monoclinic C10H6Ga2F4N4 (space group C2/m, #12), +3% uniaxial strain along [001], other dimensions held by DFT-LDA -> computed minimum direct energy gap 3.824 eV
tetragonal MgZnSn2Sb4 (space group I-4, #82) by DFT-LDA -> ΔE_f -0.1 eV atom⁻¹
triclinic HgIn2PbI3Cl (space group P1, #1), Cm order with 37% unlike pairs by r2SCAN meta-GGA -> mass per unit volume 5.788 g/cm³, average nearest-neighbor distance ⟨d_NN⟩ 3.112 Å
tetragonal TiZrCN (space group P4mm, #99) by PET-OMat-S (machine-learned potential) -> lowest optical phonon frequency at Γ (imaginary shown as negative) 162.5 cm⁻¹
orthorhombic Ti2TaRu3 (space group Cmmm, #65) by DFT (PBEsol) -> computed VBM–CBM gap 0.0 eV
hexagonal BaPt2Si (space group P6_3/mmc, #194) by DFT (PBEsol) -> B_0 88 GPa
hexagonal Hf4GaGeB2 (space group P-6m2, #187) by DFT (PBEsol) (remark: without LO-TO splitting) -> highest-frequency Γ mode without LO–TO splitting 576 cm⁻¹
orthorhombic WMoRuNi (space group Pmm2, #25), +0.8% uniaxial strain along [010] by DFT-LDA -> density of states within about 0.2 eV of the Fermi energy 0.975 states/eV per atom, mean magnitude of the group velocity on the Fermi surface 3.455 10⁵ m/s
MgHf4N5 (space group Immm) by HSE06 hybrid DFT -> density of states within about 0.2 eV of the Fermi energy 0.178 states/eV per atom
orthorhombic Pb2Mg6Se4Te3S (space group Fmm2, #42) by DFT (PBEsol) -> computed VBM–CBM gap 1.1 eV
cubic LuLa3O (space group Pm-3m, #221) by MACE-MPA-0 (machine-learned potential) -> Hill-averaged shear modulus G_H 30.42 GPa, E_VRH 77.34 GPa, elastic constant C11 79.96 GPa, elastic constant C12 44.45 GPa, elastic constant C44 43.63 GPa, highest Γ-point phonon frequency of the simulation cell 281.2 cm⁻¹
trigonal Ta2Sn2S7Se (space group P3m1, #156), at 0.5 GPa by rVV10 -> average volume per atom 22 A^3/atom